Simulation summary

tetragonal Sc₅PdAl₄ (P4/mmm); AM05 (remark: doubtful); density of states within about 0.2 eV of the Fermi level 0.409 states/eV per atom
tetragonal HfWO₄ (I-4m2); LDA; density of states within about 0.2 eV of the Fermi level 0.477 states/eV per atom
tetragonal ZrIr₂Pd (P4/mmm); OFR2; density of states within about 0.2 eV of the Fermi level 0.650 states/eV per atom; mean Fermi velocity 4.792 10⁵ m/s
Y2Pt4In3 (P-3m1), on the lattice of Y2Co4In3; AM05; density of states within about 0.2 eV of the Fermi level 0.409 states/eV per atom
rhombohedral Cu₃AuSn₆ (R-3m); r2SCAN+SOC; density of states within about 0.2 eV of the Fermi level 0.388 states/eV per atom
V3Pd2Pt (P4/mmm); rSCAN; density of states within about 0.2 eV of the Fermi level 0.814 states/eV per atom
monoclinic Fe₂Pd₂Ni₃ (C2/m), -0.8% (001) biaxial strain; SOGGA; density of states within about 0.2 eV of the Fermi level 0.956 states/eV per atom; spin polarisation near the Fermi level -70.08 %; largest spin moment on one atom 2.815 μB
tetragonal NpAu₂Ge₂ (I4/mmm); HSE06 (remark: not the ground state; doubtful: the cells may be in different spin or electronic states, so their differences needn't come from the stated change); density of states within about 0.2 eV of the Fermi level 0.698 states/eV per atom; spin polarisation near the Fermi level 71.26 %; largest spin moment on one atom 3.925 μB